DFT results

According to optB88-vdW, the (010) surface of CoRh2W [Ama2, orthorhombic] (9.2 Å film) has a workfunction of 4.8 eV. According to vdW-DF-C09, the (101) surface of RhNb2 [I4/mcm, tetragonal] (8.0 Å film) has a workfunction of 4.1 eV. At the r2SCAN+SOC level, the (001) surface of SnCa2Ba [Cmcm, orthorhombic] (9.0 Å film) shows a workfunction of 2.4 eV. According to WC, the (10-10) surface of PdCo3 [P6_3/mmc, hexagonal] (8.9 Å film) has a workfunction of 4.8 eV. At the r2SCAN+SOC level, the (100) surface of ZrHfAs2S2 [Imm2, orthorhombic] (7.1 Å film) shows a workfunction of 4.2 eV. According to DFT-PBEsol, the (001) surface of InAg8 [I4/mmm, tetragonal] (8.3 Å film) has a workfunction of 4.4 eV. In the lab, Mo2C (phase not stated) shows a work function of 4.74 eV. At the optB88-vdW level, the (010) surface of Mo2C [Pnnm] (5.2 Å film) shows a workfunction of 3.3 eV. According to DFT (r2SCAN), the (001) surface of Ga2Zn3Ag2 [C2/m, monoclinic] (19.6 Å film) has a workfunction of 4.5 eV. At the DFT (r2SCAN) level, the (110) surface of CaLa2Zn [P4mm] (7.7 Å film) shows a workfunction of 2.8 eV. At the DFT-PBEsol level, the (010) surface of Y2PtSi [Amm2] (7.9 Å film) shows a workfunction of 3.4 eV. At the DFT-PBEsol level, a (100)-oriented slab of Co3Si (about 8 Å thick, with Fe for the outermost Co) (remark: doubtful: the cells may differ in a second way, such as a distortion that only some of them made, so their differences needn't come from the stated change) shows a workfunction of 4.9 eV. At the HSEsol level, the (0001) surface of D019 Co3Pt [P63/mmc] (8.2 Å film) shows a workfunction of 4.8 eV. According to DFT-PBEsol, the (010) surface of CaCuBi [Pnma] (4.6 Å film) has a workfunction of 3.2 eV. At the hybrid DFT (HSE06) level, the (11-20) surface of Al3Cu2Ag3 [R3m, rhombohedral] (5.7 Å film) shows a workfunction of 4.1 eV. At the DFT (LDA) level, the (100) surface of Pd2Sr2Ba [Cmc2_1, orthorhombic] (8.9 Å film) shows a workfunction of 1.8 eV. At the v2-sregTM level, the (110) surface of IrBa2O6 [Fm-3m, cubic] (8.6 Å film) shows a workfunction of 5.3 eV. According to DFT (r2SCAN), the (001) surface of Au2Pd6Pt [C2/m, monoclinic] (15.8 Å film) has a workfunction of 5.2 eV. According to rev-vdW-DF2, a 2D slab of Ta2PdTe6 [C2/m, monoclinic] (2 layers) has a workfunction of 4.8 eV. According to DFT-PBEsol, the (001) surface of AgF3 [Pnma] (8.4 Å film) has a workfunction of 8.6 eV. According to DFT (r2SCAN), the (110) surface of AlSc5Mg4 [P4/mmm, tetragonal] (9.9 Å film) has a workfunction of 3.9 eV. At the DFT (LDA) level, the (100) surface of RhBaGe3 [I4mm, tetragonal] (11.3 Å film) shows a workfunction of 3.5 eV. According to hybrid DFT (HSE06), the (101) surface of MoTa3 [P4/nmm, tetragonal] (9.4 Å film) has a workfunction of 3.7 eV. At the DFT-PBEsol level, the (101) surface of Sn4AgPd [P4/mmm, tetragonal] (11.4 Å film) shows a workfunction of 4.2 eV. According to DFT (r2SCAN), the (11-20) surface of Co2NiGe2 [P-6m2, hexagonal] (7.7 Å film) (remark: not the ground state) has a workfunction of 4.9 eV.